Formula & Case & Functional & Remark & Result \\
\hline
amorphous InGaZnO$_{4}$ with a low mass density of 4.75 g cm⁻³ & O atom (bonded to 1 Ga and 3 Zn; 3.27 Å from the defect) at interstitial H (charge +1; as a hydroxyl; nearest metals Ga at 2.4 Å, Ga at 2.6 Å, Zn at 2.7 Å, Zn at 2.9 Å and In at 3.2 Å) & DFT-r2SCAN & not checked against measurements; a learned potential made the glass; without the cell's charged background, about 0.2 eV higher per unit of positive charge; with the core hole its sign may differ & initial-state contribution to the O 1s binding energy shift from the average over O atoms in the defect-free film 0.34 eV; initial-state ΔBE(O 1s) vs. the same atom without the defect 0.44 eV \\
a-InGaZnO (In:Ga:Zn = 4:2:3) & O atom (bonded to 2 In and 2 Zn; 2.80 Å from the defect) at an O vacancy (charge 0; the missing O was bonded to 1 In, 1 Ga and 1 Zn; nearest metals In at 1.4 Å, Zn at 1.9 Å, Zn at 2.7 Å, Ga at 3.1 Å and In at 3.4 Å) & DFT-r2SCAN & not checked against measurements; a learned potential made the glass; with the core hole its sign may differ & initial-state contribution to the O 1s binding energy shift from the average over O atoms in the defect-free film 0.03 eV; initial-state ΔBE(O 1s) vs. the same atom without the defect -0.12 eV \\
a-InGaZnO (In:Ga:Zn = 1:1:2) & O atom (neighbours Ga at 1.89 Å (which has 4 O), Zn at 1.97 Å (5 O), Zn at 2.06 Å (4 O), In at 2.63 Å (6 O); 2.02 Å from the defect) at an O vacancy (charge +2; the missing O was bonded to 2 In and 2 Zn; nearest metals Zn at 2.0 Å, In at 2.4 Å, In at 2.4 Å, Zn at 3.0 Å and Ga at 3.4 Å) & DFT-r2SCAN & not checked against measurements; a learned potential made the glass; includes a lasting rearrangement of the glass; without the cell's charged background, about 0.2 eV higher per unit of positive charge; with the core hole its sign may differ & initial-state contribution to the O 1s binding energy shift from the average over O atoms in the defect-free film 0.35 eV; initial-state ΔBE(O 1s) vs. the same atom without the defect 0.93 eV \\
amorphous ternary oxide containing gallium and zinc in a mole ratio of 1 to 2 & O atom (bonded to 2 Ga and 1 Zn; 3.49 Å from the defect) at an O vacancy (charge +2; the missing O was bonded to 4 Zn; nearest metals Zn at 2.2 Å, Zn at 2.6 Å, Zn at 3.0 Å, Ga at 3.1 Å and Zn at 3.2 Å) & DFT-r2SCAN & not checked against measurements; a learned potential made the glass; without the cell's charged background, about 0.2 eV higher per unit of positive charge; with the core hole its sign may differ & initial-state contribution to the O 1s binding energy shift from the average over O atoms in the defect-free film -0.07 eV; initial-state ΔBE(O 1s) vs. the same atom without the defect -0.16 eV \\
a-InGaZnO (In:Ga:Zn = 1:4:1) & O atom (bonded to 1 In and 2 Ga; 3.11 Å from the defect) at an O vacancy holding one H (charge -1; as H on metal; the missing O was bonded to 1 In and 2 Ga; nearest metals Ga at 1.7 Å, In at 1.8 Å, Ga at 2.3 Å, Ga at 3.2 Å and Ga at 3.3 Å) & DFT-r2SCAN & not checked against measurements; a learned potential made the glass; metals trap two of the electrons, and in HSE06 such forms are almost never as stable as charge +1; without the cell's charged background, about 0.2 eV higher per unit of positive charge; with the core hole its sign may differ & initial-state contribution to the O 1s binding energy shift from the average over O atoms in the defect-free film -0.56 eV; initial-state ΔBE(O 1s) vs. the same atom without the defect -0.11 eV \\
a-InGaZnO (In:Ga:Zn = 2:2:1) & O atom (bonded to 1 In and 3 Ga; to 3 Ga without the defect; 3.69 Å from the defect) at interstitial H (charge -1; as H on metal; nearest metals Ga at 1.6 Å, In at 1.9 Å, Ga at 2.7 Å, Zn at 3.1 Å and Ga at 3.2 Å) & DFT-r2SCAN & not checked against measurements; a learned potential made the glass; usually not the lowest form at this charge; without the cell's charged background, about 0.2 eV higher per unit of positive charge; with the core hole its sign may differ & initial-state contribution to the O 1s binding energy shift from the average over O atoms in the defect-free film -0.31 eV; initial-state ΔBE(O 1s) vs. the same atom without the defect -0.09 eV \\
amorphous ternary oxide containing gallium and zinc in a mole ratio of 1 to 5 & O atom (bonded to 2 Ga and 1 Zn; 3.05 Å from the defect) at interstitial H (charge -1; as H on metal; nearest metals Zn at 1.6 Å, Zn at 1.8 Å, Zn at 2.6 Å, Ga at 2.9 Å and Zn at 3.2 Å) & DFT-r2SCAN & not checked against measurements; a learned potential made the glass; usually not the lowest form at this charge; without the cell's charged background, about 0.2 eV higher per unit of positive charge; with the core hole its sign may differ & initial-state contribution to the O 1s binding energy shift from the average over O atoms in the defect-free film 0.24 eV; initial-state ΔBE(O 1s) vs. the same atom without the defect 0.02 eV \\
a-InGaZnO (In:Ga:Zn = 1:3:2) & O atom (bonded to 2 Ga and 1 Zn; 2.48 Å from the defect) at an O vacancy holding one H (charge -1; as H on metal; the missing O was bonded to 1 In and 3 Ga; nearest metals Ga at 1.8 Å, Ga at 2.2 Å, In at 2.2 Å, Ga at 2.4 Å and Ga at 3.0 Å) & DFT-r2SCAN & not checked against measurements; a learned potential made the glass; metals trap two of the electrons, and in HSE06 such forms are almost never as stable as charge +1; includes a lasting rearrangement of the glass; without the cell's charged background, about 0.2 eV higher per unit of positive charge; with the core hole its sign may differ & initial-state contribution to the O 1s binding energy shift from the average over O atoms in the defect-free film 0.00 eV; initial-state ΔBE(O 1s) vs. the same atom without the defect 0.12 eV \\
a-InGaZnO (In:Ga:Zn = 2:1:1) & O atom (bonded to 2 In and 1 Zn; to 2 In, 1 Ga and 1 Zn without the defect; 2.85 Å from the defect) at an O vacancy (charge +2; the missing O was bonded to 4 In; nearest metals In at 2.1 Å, In at 2.5 Å, In at 2.6 Å, In at 2.7 Å and Zn at 3.6 Å) & DFT-r2SCAN & not checked against measurements; a learned potential made the glass; without the cell's charged background, about 0.2 eV higher per unit of positive charge; with the core hole its sign may differ & initial-state contribution to the O 1s binding energy shift from the average over O atoms in the defect-free film -0.20 eV; initial-state ΔBE(O 1s) vs. the same atom without the defect 0.08 eV \\
a-InGaZnO (In:Ga:Zn = 3:1:2) & O atom (bonded to 1 Ga and 3 Zn; 2.72 Å from the defect) at interstitial H (charge -1; as H on metal; nearest metals In at 1.7 Å, Zn at 2.4 Å, Zn at 2.4 Å, Zn at 2.5 Å and In at 2.8 Å) & DFT-r2SCAN & not checked against measurements; a learned potential made the glass; usually not the lowest form at this charge; without the cell's charged background, about 0.2 eV higher per unit of positive charge; with the core hole its sign may differ & initial-state contribution to the O 1s binding energy shift from the average over O atoms in the defect-free film -0.08 eV; initial-state ΔBE(O 1s) vs. the same atom without the defect -0.02 eV \\
a-InGaZnO (In:Ga:Zn = 2:3:1) & O atom (bonded to 2 Ga and 2 Zn; 3.15 Å from the defect) at an O vacancy (charge +2; the missing O was bonded to 1 In and 2 Ga; nearest metals Ga at 2.2 Å, In at 2.3 Å, Ga at 2.4 Å, Ga at 3.4 Å and Zn at 3.5 Å) & DFT-r2SCAN & not checked against measurements; a learned potential made the glass; without the cell's charged background, about 0.2 eV higher per unit of positive charge; with the core hole its sign may differ & initial-state contribution to the O 1s binding energy shift from the average over O atoms in the defect-free film 0.40 eV; initial-state ΔBE(O 1s) vs. the same atom without the defect 0.31 eV \\
amorphous ternary oxide containing indium and gallium in a mole ratio of 1 to 1 & O atom (bonded to 3 In and 1 Ga; 3.45 Å from the defect) at interstitial H (charge +1; as a hydroxyl; nearest metals Ga at 2.4 Å, In at 2.6 Å, Ga at 2.9 Å, In at 3.0 Å and In at 3.2 Å) & DFT-r2SCAN & not checked against measurements; a learned potential made the glass; without the cell's charged background, about 0.2 eV higher per unit of positive charge; with the core hole its sign may differ & initial-state contribution to the O 1s binding energy shift from the average over O atoms in the defect-free film 0.10 eV; initial-state ΔBE(O 1s) vs. the same atom without the defect -0.02 eV \\
a-InGaZnO (In:Ga:Zn = 1:1:4) & O atom (bonded to 2 In and 2 Zn; 3.86 Å from the defect) at an O vacancy (charge 0; the missing O was bonded to 4 Zn; nearest metals Zn at 1.7 Å, Zn at 1.9 Å, Zn at 1.9 Å, Zn at 3.0 Å and In at 3.4 Å) & DFT-r2SCAN & not checked against measurements; a learned potential made the glass; with the core hole its sign may differ & initial-state contribution to the O 1s binding energy shift from the average over O atoms in the defect-free film -0.16 eV; initial-state ΔBE(O 1s) vs. the same atom without the defect -0.08 eV \\
a-InGaZnO (In:Ga:Zn = 1:3:6) & O atom (bonded to 1 In, 1 Ga and 2 Zn; 3.84 Å from the defect) at interstitial H (charge -1; as a hydroxyl; nearest metals Zn at 2.5 Å, Zn at 2.6 Å, Zn at 2.7 Å, Ga at 2.8 Å and Ga at 2.8 Å) & DFT-r2SCAN & not checked against measurements; a learned potential made the glass; metals trap two of the electrons, and in HSE06 such forms are almost never as stable as charge +1; without the cell's charged background, about 0.2 eV higher per unit of positive charge; with the core hole its sign may differ & initial-state contribution to the O 1s binding energy shift from the average over O atoms in the defect-free film -0.28 eV; initial-state ΔBE(O 1s) vs. the same atom without the defect -0.05 eV \\
amorphous In-Zn oxide (In:Zn = 5:1) & O atom (bonded to 3 In and 1 Zn; 3.11 Å from the defect) at an O vacancy holding one H (charge +1; as H on metal; the missing O was bonded to 1 In and 2 Zn; nearest metals In at 1.8 Å, Zn at 2.1 Å, Zn at 2.7 Å, In at 3.6 Å and In at 3.6 Å) & DFT-r2SCAN & not checked against measurements; a learned potential made the glass; without the cell's charged background, about 0.2 eV higher per unit of positive charge; with the core hole its sign may differ & initial-state contribution to the O 1s binding energy shift from the average over O atoms in the defect-free film 0.25 eV; initial-state ΔBE(O 1s) vs. the same atom without the defect -0.02 eV \\
amorphous In-Zn oxide (In:Zn = 2:1) & O atom (neighbours In at 2.05 Å (which has 4 O), In at 2.16 Å (6 O), In at 2.38 Å (6 O), In at 2.41 Å (6 O); 1.82 Å from the defect) at an O vacancy (charge +2; the missing O was bonded to 3 In; nearest metals In at 2.2 Å, In at 2.4 Å, In at 2.6 Å, In at 3.2 Å and Zn at 3.3 Å) & DFT-r2SCAN & not checked against measurements; a learned potential made the glass; without the cell's charged background, about 0.2 eV higher per unit of positive charge; with the core hole its sign may differ & initial-state contribution to the O 1s binding energy shift from the average over O atoms in the defect-free film 0.61 eV; initial-state ΔBE(O 1s) vs. the same atom without the defect 0.45 eV \\
a-InGaZnO (In:Ga:Zn = 2:1:2) & O atom (bonded to 1 Ga and 3 Zn; 3.37 Å from the defect) at an O vacancy (charge 0; the missing O was bonded to 1 In, 1 Ga and 2 Zn; nearest metals Zn at 1.6 Å, Ga at 1.8 Å, Zn at 1.8 Å, In at 2.9 Å and Zn at 3.4 Å) & DFT-r2SCAN & not checked against measurements; a learned potential made the glass; with the core hole its sign may differ & initial-state contribution to the O 1s binding energy shift from the average over O atoms in the defect-free film 0.07 eV; initial-state ΔBE(O 1s) vs. the same atom without the defect -0.17 eV \\
a-InGaZnO (In:Ga:Zn = 1:2:1) & O atom (bonded to 1 In and 2 Ga; to 1 In, 2 Ga and 1 Zn without the defect; 2.88 Å from the defect) at an O vacancy (charge +2; the missing O was bonded to 1 In, 2 Ga and 1 Zn; nearest metals Ga at 2.4 Å, Zn at 2.5 Å, In at 2.5 Å, Ga at 2.8 Å and Ga at 3.6 Å) & DFT-r2SCAN & not checked against measurements; a learned potential made the glass; without the cell's charged background, about 0.2 eV higher per unit of positive charge; with the core hole its sign may differ & initial-state contribution to the O 1s binding energy shift from the average over O atoms in the defect-free film 0.02 eV; initial-state ΔBE(O 1s) vs. the same atom without the defect -0.13 eV \\
amorphous ternary oxide containing indium and zinc in a mole ratio of 1 to 3 & O atom (bonded to 4 Zn; 3.54 Å from the defect) at an O vacancy holding one H (charge +1; as H on metal; the missing O was bonded to 1 In and 3 Zn; nearest metals In at 1.9 Å, Zn at 2.0 Å, Zn at 2.0 Å, Zn at 2.3 Å and Zn at 3.4 Å) & DFT-r2SCAN & not checked against measurements; a learned potential made the glass; includes a lasting rearrangement of the glass; without the cell's charged background, about 0.2 eV higher per unit of positive charge; with the core hole its sign may differ & initial-state contribution to the O 1s binding energy shift from the average over O atoms in the defect-free film 0.03 eV; initial-state ΔBE(O 1s) vs. the same atom without the defect 0.04 eV \\
a-InGaZnO (In:Ga:Zn = 3:1:1) & O atom (bonded to 3 In; to 4 In without the defect; 3.22 Å from the defect) at interstitial H (charge -1; as H on metal; nearest metals In at 1.8 Å, Ga at 1.9 Å, In at 2.8 Å, In at 3.0 Å and In at 3.2 Å) & DFT-r2SCAN & not checked against measurements; a learned potential made the glass; usually not the lowest form at this charge; without the cell's charged background, about 0.2 eV higher per unit of positive charge; with the core hole its sign may differ & initial-state contribution to the O 1s binding energy shift from the average over O atoms in the defect-free film -0.22 eV; initial-state ΔBE(O 1s) vs. the same atom without the defect -0.25 eV \\
amorphous In-Ga oxide (In:Ga = 1:5) & O atom (neighbours Ga at 1.83 Å (which has 4 O), Ga at 1.85 Å (4 O), Ga at 1.98 Å (5 O)), defect-free, quenched sample 1 & DFT-r2SCAN & not checked against measurements; a learned potential made the glass & initial-state contribution to the O 1s binding energy shift from the average over O atoms in the defect-free film 0.75 eV \\
glassy In$_{2}$O$_{3}$ & O atom (of a hydroxyl; neighbours In at 2.17 Å (which has 6 O), In at 2.37 Å (6 O), In at 2.45 Å (5 O); H at 0.976 Å; 0.98 Å from the defect) at an O vacancy holding two H (charge +2; as one H on metal and a hydroxyl; the missing O was bonded to 4 In; nearest metals In at 2.0 Å, In at 2.3 Å, In at 2.4 Å, In at 3.0 Å and In at 3.7 Å) & DFT-r2SCAN & not checked against measurements; a learned potential made the glass; without the cell's charged background, about 0.2 eV higher per unit of positive charge; with the core hole its sign may differ & initial-state contribution to the O 1s binding energy shift from the average over O atoms in the defect-free film 1.11 eV; initial-state ΔBE(O 1s) vs. the same atom without the defect 1.40 eV \\
amorphous In-Ga-Zn oxide (In:Ga:Zn = 10:1:1) & O atom (bonded to 4 In; 3.05 Å from the defect) at an O vacancy holding one H (charge +1; as H on metal; the missing O was bonded to 3 In; nearest metals In at 2.0 Å, In at 2.3 Å, In at 2.4 Å, In at 3.1 Å and In at 3.6 Å) & DFT-r2SCAN & not checked against measurements; a learned potential made the glass; without the cell's charged background, about 0.2 eV higher per unit of positive charge; with the core hole its sign may differ & initial-state contribution to the O 1s binding energy shift from the average over O atoms in the defect-free film -0.11 eV; initial-state ΔBE(O 1s) vs. the same atom without the defect -0.13 eV \\
amorphous Ga-Zn oxide (Ga:Zn = 1:1) & O atom (bonded to 2 Ga and 1 Zn; 3.02 Å from the defect) at interstitial H (charge +1; as a hydroxyl; nearest metals Ga at 2.4 Å, Ga at 2.6 Å, Zn at 2.6 Å, Zn at 2.6 Å and Zn at 2.6 Å) & DFT-r2SCAN & not checked against measurements; a learned potential made the glass; includes a lasting rearrangement of the glass; without the cell's charged background, about 0.2 eV higher per unit of positive charge; with the core hole its sign may differ & initial-state contribution to the O 1s binding energy shift from the average over O atoms in the defect-free film 0.14 eV; initial-state ΔBE(O 1s) vs. the same atom without the defect -0.26 eV \\
amorphous In-Zn oxide (In:Zn = 1:1) & O atom (bonded to 2 In and 2 Zn; 3.83 Å from the defect) at interstitial H (charge +1; as a hydroxyl; nearest metals In at 2.6 Å, Zn at 2.6 Å, In at 2.7 Å, In at 2.9 Å and In at 3.0 Å) & DFT-r2SCAN & not checked against measurements; a learned potential made the glass; includes a lasting rearrangement of the glass; without the cell's charged background, about 0.2 eV higher per unit of positive charge; with the core hole its sign may differ & initial-state contribution to the O 1s binding energy shift from the average over O atoms in the defect-free film 0.38 eV; initial-state ΔBE(O 1s) vs. the same atom without the defect -0.04 eV \\
amorphous In-Ga-Zn oxide (In:Ga:Zn = 4:1:1) & O atom (bonded to 3 In and 1 Zn; 2.79 Å from the defect) at interstitial H (charge -1; as H on metal; nearest metals Zn at 1.6 Å, In at 1.8 Å, In at 3.0 Å, Ga at 3.2 Å and In at 3.2 Å) & DFT-r2SCAN & not checked against measurements; a learned potential made the glass; usually not the lowest form at this charge; without the cell's charged background, about 0.2 eV higher per unit of positive charge; with the core hole its sign may differ & initial-state contribution to the O 1s binding energy shift from the average over O atoms in the defect-free film -0.10 eV; initial-state ΔBE(O 1s) vs. the same atom without the defect -0.15 eV \\
amorphous ternary oxide containing indium and gallium in a mole ratio of 3 to 1 & O atom (bonded to 3 In and 1 Ga; 3.98 Å from the defect) at interstitial H (charge -1; as a hydroxyl; nearest metals In at 2.6 Å, In at 2.6 Å, In at 2.7 Å, Ga at 2.8 Å and Ga at 2.9 Å) & DFT-r2SCAN & not checked against measurements; a learned potential made the glass; it may ionize in a larger cell; metals trap two of the electrons, and in HSE06 such forms are almost never as stable as charge +1; without the cell's charged background, about 0.2 eV higher per unit of positive charge; with the core hole its sign may differ & initial-state contribution to the O 1s binding energy shift from the average over O atoms in the defect-free film 0.17 eV; initial-state ΔBE(O 1s) vs. the same atom without the defect 0.07 eV \\